First-principles data

KLi6BiO6 (potassium lithium bismuth oxide) in R-3m
functional: DFT (r2SCAN)
single-crystal elastic constant C11: 152 GPa
single-crystal elastic constant C12: 66.4 GPa
single-crystal elastic constant C13: 44.9 GPa
single-crystal elastic constant C33: 190 GPa
single-crystal elastic constant C44: 50.4 GPa
single-crystal elastic constant C14: 17.2 GPa

Rh-Pt compound RhPt2 in I4/mmm
functional: DFT (r2SCAN)
single-crystal elastic constant C11: 417 GPa
single-crystal elastic constant C12: 141 GPa
single-crystal elastic constant C13: 201 GPa
single-crystal elastic constant C33: 337 GPa
single-crystal elastic constant C44: 114 GPa
single-crystal elastic constant C66: 65.6 GPa

Ba2CaIn2O6 (barium calcium indium oxide) in I4/mmm
functional: DFT (r2SCAN)
single-crystal elastic constant C11: 186 GPa
single-crystal elastic constant C12: 112 GPa
single-crystal elastic constant C13: 55.1 GPa
single-crystal elastic constant C33: 169 GPa
single-crystal elastic constant C44: 29.2 GPa
single-crystal elastic constant C66: 84.6 GPa

TiOS in P21/m
functional: r2SCAN+rVV10
remark: elastically unstable
single-crystal elastic constant C46: 0.1 GPa

MnN4H10S2O8 in P-1
functional: r2SCAN+U+rVV10
single-crystal elastic constant C45: 1.1 GPa
single-crystal elastic constant C46: 3.9 GPa
single-crystal elastic constant C56: 4.3 GPa

Ti2VC2 in Cmcm
functional: DFT (r2SCAN)
single-crystal elastic constant C11: 457 GPa
single-crystal elastic constant C12: 113 GPa
single-crystal elastic constant C13: 126 GPa
single-crystal elastic constant C22: 415 GPa
single-crystal elastic constant C23: 174 GPa
single-crystal elastic constant C33: 440 GPa

LiTlF4 (lithium thallium fluoride) in I41/a
functional: DFT (r2SCAN)
single-crystal elastic constant C11: 122 GPa
single-crystal elastic constant C12: 62.9 GPa
single-crystal elastic constant C13: 65.9 GPa
single-crystal elastic constant C33: 154 GPa
single-crystal elastic constant C44: 28.4 GPa
single-crystal elastic constant C66: 13.9 GPa

C8H12FeKN8 in C2/c
functional: r2SCAN+rVV10
single-crystal elastic constant C44: 9.3 GPa
single-crystal elastic constant C55: 8.1 GPa
single-crystal elastic constant C66: 9.0 GPa
single-crystal elastic constant C15: 1.1 GPa
single-crystal elastic constant C25: 4.0 GPa
single-crystal elastic constant C35: 1.5 GPa

BaMg6Au4 in P-6m2
functional: DFT (r2SCAN)
single-crystal elastic constant C11: 87.7 GPa
single-crystal elastic constant C12: 49.6 GPa
single-crystal elastic constant C13: 48.6 GPa
single-crystal elastic constant C33: 89.4 GPa
single-crystal elastic constant C44: 27.6 GPa

C9H10NO12Tb in P-1
functional: r2SCAN+rVV10
single-crystal elastic constant C24: 3.1 GPa
single-crystal elastic constant C25: 0.9 GPa
single-crystal elastic constant C26: 1.4 GPa
single-crystal elastic constant C34: 7.8 GPa
single-crystal elastic constant C35: 1.8 GPa
single-crystal elastic constant C36: 5.1 GPa

SnZnTeO6 in P321
functional: DFT (r2SCAN)
single-crystal elastic constant C11: 282 GPa
single-crystal elastic constant C12: 129 GPa
single-crystal elastic constant C13: 111 GPa
single-crystal elastic constant C33: 200 GPa
single-crystal elastic constant C44: 61.0 GPa
single-crystal elastic constant C14: 15.6 GPa

C11H11CdNO5 in P-1
functional: r2SCAN+rVV10
single-crystal elastic constant C44: 13.9 GPa
single-crystal elastic constant C55: 21.8 GPa
single-crystal elastic constant C66: 6.5 GPa
single-crystal elastic constant C14: 1.3 GPa
single-crystal elastic constant C15: -15.4 GPa
single-crystal elastic constant C16: -3.6 GPa

Mg-Hf-Sn compound Mg2HfSn in P4/mmm
functional: DFT (r2SCAN)
single-crystal elastic constant C11: 139 GPa
single-crystal elastic constant C12: 60.9 GPa
single-crystal elastic constant C13: 39.3 GPa
single-crystal elastic constant C33: 132 GPa
single-crystal elastic constant C44: 55.6 GPa
single-crystal elastic constant C66: 60.1 GPa

Ti-Al compound TiAl12 in Im-3
functional: DFT (r2SCAN)
single-crystal elastic constant C11: 134 GPa
single-crystal elastic constant C12: 59.5 GPa
single-crystal elastic constant C44: 21.2 GPa

α-CuAgPO4
functional: DFT (r2SCAN)
single-crystal elastic constant C46: -10.3 GPa

FeTe (iron telluride) in Cmme
functional: r2SCAN+rVV10
single-crystal elastic constant C44: 12.6 GPa
single-crystal elastic constant C55: 15.5 GPa
single-crystal elastic constant C66: 22.6 GPa